ordered MgSe0.75Te0.25(010) surface [Cm, monoclinic], 8.6 Å thin film; LDA; electron affinity: 3.64 eV
GeSb2Se4(11-20) surface [R-3m, rhombohedral], 7.6 Å thin film; PBEsol; electron affinity: 4.23 eV
ordered Hf0.5Zr0.5Si [Pmc2_1, orthorhombic]; PBE; electronic DOS in a window of about ±0.2 eV centered on the Fermi energy: 0.242 states/eV per atom
ordered Ta0.8Nb0.2N [P-6m2, hexagonal], V_{Ta}^0 defect (site 2 of 2), supercell size: 40 atoms, reference: pure elements; PBEsol; formation energy: 3.95 eV
ordered Hf0.5Ti0.5NBr0.25Cl0.75 [Pm, monoclinic]; optB88-vdW; formation energy: -1.98 eV/atom
ordered AgIn0.5Al0.5Se2(100) surface [I-4, tetragonal], 15.0 Å thin film; PBE+D3(BJ); electron affinity: 5.33 eV
TiVO4(100) surface [Pmn2_1, orthorhombic], 5.8 Å thin film; r²SCAN (remark: doubtful: it includes the strain energy of another functional's geometry); surface energy σ: 1.15 J m-2
MoN(10-10) surface [P6_3/mmc, hexagonal], 12.4 Å thin film; PBEsol; electronic DOS in a window of about ±0.2 eV centered on the Fermi energy: 0.532 states/eV per atom
β-tin Si [I41/amd], Ga substituting for Si, 1 in 32; PBEsol; lattice parameter a: 4.785 angstrom; c-axis lattice parameter: 2.659 angstrom; change in cell volume per atom: 0.848 %
Ge4Si3C(010) surface [Cm, monoclinic], 9.4 Å thin film; PBEsol; surface energy σ: 0.85 J m-2
PtSn4 [Ccce], Pd substituting for Pt, 16.7% Pd; PBE; average distance from the impurity site to the 8 nearest atoms: 2.835 angstrom
BaSrBi [Imm2]; PET-MAD-S 1.6+D3(BJ) (machine-learned potential); softest optical mode frequency at q = 0 (negative if unstable): 41.03 1/cm
ordered Sr0.6Ca0.4O(010) surface [C2/m, monoclinic], 5.2 Å thin film; SevenNet-0+D3(BJ) (machine-learned potential); surface energy σ: 1.57 J m-2
Nb2SC MAX phase [P63/mmc], (11-20) surface, 4.9 Å film; PBEsol; electron work function: 3.96 eV
BiSbSeTe2 [P2_1/m, monoclinic], ultrathin sheet, 1L; PBE+D3(BJ) (remark: doubtful); orientationally averaged effective hole mass (harmonic average): 0.803 m_e
CoCu(11-20) surface [P-6m2, hexagonal], 8.6 Å thin film; PBEsol; electron work function: 4.57 eV
B12Ge2C [Cm, monoclinic]; MACE-MPA-0 (machine-learned potential) (remark: doubtful: the cell and its end members may not have kept one structure); enthalpy of mixing ΔH_mix from the Cm end members B4C and B4Ge: 33.40 meV/atom
PbBrI [R3m, rhombohedral], ultrathin sheet, 2 monolayers; LDA; cleavage energy: 0.14 J m-2
hcp Pd [P63/mmc], (10-10) surface, 4.8 Å film; EAM (force field); surface energy σ: 1.58 J m-2; vs experiment: Pd (fcc, Fm-3m): mean surface energy = 2.1 J/m²
laitakarite (Bi4Se3) [R-3m, rhombohedral], V_{Se}^0 defect (3-fold site), biaxially strained by +0.8% in the (0001) plane, cell of 28 atoms; HSE06; calculated occupied-unoccupied gap: 0.166 eV
ordered Cd0.5Zn0.5Se [R3m, rhombohedral]; Stillinger-Weber (force field); volume per atom: 25.1 Å^3/atom
MoP [P-6m2, hexagonal]; RPBE (remark: doubtful: it includes the strain energy of another functional's geometry); formation energy: -0.62 eV/atom
GeSb2SeTe3 [R3m], sheet, 1 layer; rev-vdW-DF2; mean distance to the closest neighbouring atom: 2.924 angstrom; z_max − z_min of the atomic positions: 11.04 angstrom; lattice parameter a: 4.178 angstrom
hcp Mg(10-10) surface [P6_3/mmc, hexagonal], 11.0 Å thin film; PBE+D3(BJ) (remark: doubtful: it includes the strain energy of another functional's geometry); surface energy σ: 0.82 J m-2; vs experiment: Mg (P63/mmc): mean surface energy = 0.79 J/m²